Simulation summary

bare Mo(110) vs. a-SiO$_{2}$ (4.1 OH/nm²), initial uptake of bis(cyclopentadienyl)dihydridomolybdenum after the inhibitor aniline (100 Pa; a layer with a one-molecule gap in each cell wherever it stays), precursor partial pressure 10 Pa | transition-state theory on r2SCAN+rVV10 (no better than guessing on published processes) (remark: this method missed its lab check on sticking probabilities; first steps on ideal surfaces, not a film's selectivity; one patch of a glass that a learned potential made; the slab has a lower form; this approach missed its lab check on selectivity; uptake on Mo(110) may be too high; uptake on SiO2 may be too high) | log10(R_Mo(110)/R_SiO$_{2}$) for uptake at 350 °C: 6.5